DFT results

Crystal	Symmetry	Method	Result
ordered BaGe0.5Si1.5O5	P21	r²SCAN	electrons per atom (filled shells, Ba 5p) 5.9; band centre from the valence band top (filled shells, Ba 5p) -9.85 eV; electrons per atom (filled shells, Ge 4s) 0.6; band centre from the valence band top (filled shells, Ge 4s) -7.81 eV; electrons per atom (filled shells, Ge 4p) 1.0; band centre from the valence band top (filled shells, Ge 4p) -4.40 eV
YNi3Si2	P63/mmc	r²SCAN	electrons per atom (filled shells, Y 4d) 2.2; band centre from the Fermi level (filled shells, Y 4d) -2.49 eV; electrons per atom (filled shells, Ni 3d) 8.9; band centre from the Fermi level (filled shells, Ni 3d) -2.28 eV; electrons per atom (filled shells, Si 3p) 3.1; band centre from the Fermi level (filled shells, Si 3p) -3.79 eV